Calculated properties

We ran transition-state theory on HSE06-D3(BJ)//r²SCAN+rVV10 on bis(ethylbenzene)molybdenum adsorbed on a full inhibitor layer of bis(dimethylamino)dimethylsilane (bound by SiMe2(NMe2)2 + H* → SiC4H12N* + C2H7N; 1.8 per nm²), less one molecule per cell, on amorphous Al2O3 with 7.2 OH per nm² (1.11 nm² cell, gas at 10 Pa) (remark: not checked against measurements; crowded by its periodic images; one patch of a glass that a learned potential made; the slab has a lower form; with estimated vibrations) and found that its log10 of the equilibrium fractional coverage by the intact molecule, ignoring reactions (250 °C) is -1.6.

When (2,4-dimethylpentadienyl)(ethylcyclopentadienyl)ruthenium adsorbed on amorphous Si3N4 with 4.3 NH2 and 4.3 NH per nm² (1.16 nm² cell, gas at 10 Pa) is calculated with transition-state theory on r²SCAN+rVV10 (remark: not checked against measurements; one patch of a glass that a learned potential made; the slab has a lower form), the log10 of the equilibrium fractional coverage by the intact molecule, ignoring reactions (250 °C) is -5.8.

When MoO2Cl2 adsorbed on a full inhibitor layer of 1,2,4-triazole (bound by triazole + OH* → C2H2N3* + H2O; 3.4 per nm²) on OH-terminated amorphous SiO2 (4.1 OH nm⁻²) (1.45 nm² slab cell, gas phase at 10 Pa) is calculated with transition-state theory on ωB97M-V//r²SCAN+rVV10 (remark: not checked against measurements; one patch of a glass that a learned potential made; the slab has a lower form; with estimated vibrations), the log10 of the equilibrium fractional coverage by the intact molecule, ignoring reactions (400 °C) is -6.3.

When HfCl4 adsorbed on a full inhibitor layer of ethanol (bound by EtOH + OH* → C2H5O* + H2O; 5.6 per nm²) on Cu2O(100) with 5.6 bridging OH per 100 Å² (model for the native oxide on copper) (1.43 nm² slab cell, gas phase at 10 Pa) is calculated with transition-state theory on rev-vdW-DF2//r²SCAN+rVV10 (remark: not checked against measurements; with estimated vibrations), the log10 of the equilibrium fractional coverage by the intact molecule, ignoring reactions (250 °C) is -10.6.

We ran transition-state theory on r²SCAN+rVV10 on (cyclopentadienyl)tris(dimethylamido)hafnium adsorbed on a full inhibitor layer of methanesulfonic acid (bound by MeSO3H → CH3SO3* + ½ H2; 5.7 per nm²), less one molecule per cell, on clean Ru(0001) surface (1.57 nm² slab cell, gas phase at 10 Pa) (remark: not checked against measurements; with estimated vibrations) and found that its log10 of the equilibrium fractional coverage by the intact molecule, ignoring reactions (250 °C) is -9.2.

When HfCl4 adsorbed on a full inhibitor layer of butanethiol (bound by BuSH → C4H9S* + H*; 4.4 per nm²), less one molecule per cell, on clean (010) surface of orthorhombic NiSi (Pnma, b < a and b < c) (1.13 nm² slab cell, gas phase at 10 Pa) is calculated with transition-state theory on rev-vdW-DF2//r²SCAN+rVV10 (remark: not checked against measurements; the reference layer relaxed to a lower form; the slab has a lower form; with estimated vibrations), the log10 of the equilibrium fractional coverage by the intact molecule, ignoring reactions (250 °C) is -3.5.

When MoO2Br2 adsorbed on a full inhibitor layer of aniline (bound by aniline → C6H6N* + ½ H2; 2.6 per nm²) on bare Mo(110) (1.54 nm² cell, gas at 10 Pa) is calculated with transition-state theory on r²SCAN+rVV10 (remark: not checked against measurements; the adsorbed precursor has a lower state, perhaps behind a barrier; the inhibitors move aside, over an unknown barrier; with estimated vibrations), the log10 of the equilibrium fractional coverage by the intact molecule, ignoring reactions (400 °C) is -4.5.

We ran transition-state theory on optB88-vdW//r²SCAN+rVV10 on Mo(CO)6 adsorbed on a full inhibitor layer of benzenethiol (bound by PhSH → C6H5* + S* + ½ H2; 2.0 per nm²), less one molecule per cell, on bare W(110) (1.48 nm² cell, gas at 10 Pa) (remark: not checked against measurements; with estimated vibrations) and found that its log10 of the equilibrium fractional coverage by the intact molecule, ignoring reactions (250 °C) is -8.7.

When MoCl5 adsorbed on a full inhibitor layer of trimethoxy(propyl)silane (bound by Si(nPr)(OMe)3 + H* → SiC5H13O2* + CH4O; 2.0 per nm²), less one molecule per cell, on OH-terminated amorphous TiO2 (4.1 OH nm⁻²) (1.46 nm² slab cell, gas phase at 10 Pa) is calculated with transition-state theory on optB88-vdW//r²SCAN+rVV10 (remark: not checked against measurements; one patch of a glass that a learned potential made; with estimated vibrations), the log10 of the equilibrium fractional coverage by the intact molecule, ignoring reactions (400 °C) is -2.2.

We ran transition-state theory on rev-vdW-DF2//r²SCAN+rVV10 on H2 adsorbed on Si(100)-(2×1), with one H on each dimer atom, carrying the product of Si-H* + RuCpEt(CO)2 → Si-RuEt(CO)2* + CpH (1.18 nm² slab cell, gas phase at 10 Pa) (remark: not checked against measurements; includes a rearrangement of the surface) and found that its log10 of the equilibrium fractional coverage by the intact molecule, ignoring reactions (250 °C) is -4.1.

When tetrakis(dimethylamido)hafnium adsorbed on a full inhibitor layer of butylphosphonic acid (bound by BuPO3H2 + OH* → PC4H10O3* + H2O; 3.3 per nm²) on OH-terminated amorphous HfO2 (6.7 OH nm⁻²) (1.19 nm² slab cell, gas phase at 10 Pa) is calculated with transition-state theory on HSE06-D3(BJ)//r²SCAN+rVV10 (remark: not checked against measurements; one patch of a glass that a learned potential made; with estimated vibrations), the log10 of the equilibrium fractional coverage by the intact molecule, ignoring reactions (250 °C) is -8.4.

When bis(ethylcyclopentadienyl)ruthenium adsorbed on a full inhibitor layer of benzenethiol (bound by PhSH → C6H5S* + ½ H2; 5.4 per nm²), less one molecule per cell, on bare Cu(111) (1.48 nm² cell, gas at 10 Pa) is calculated with transition-state theory on r²SCAN+rVV10 (remark: not checked against measurements; with estimated vibrations), the log10 of the equilibrium fractional coverage by the intact molecule, ignoring reactions (250 °C) is -9.3.

We ran transition-state theory on rev-vdW-DF2//r²SCAN+rVV10 on MoOCl4 adsorbed on a full inhibitor layer of ethanol (bound by EtOH → C2H5O* + ½ H2; 6.7 per nm²), less one molecule per cell, on clean TiN(100) (1.78 nm² slab cell, gas phase at 10 Pa) (remark: not checked against measurements; with estimated vibrations) and found that its log10 of the equilibrium fractional coverage by the intact molecule, ignoring reactions (400 °C) is -0.4.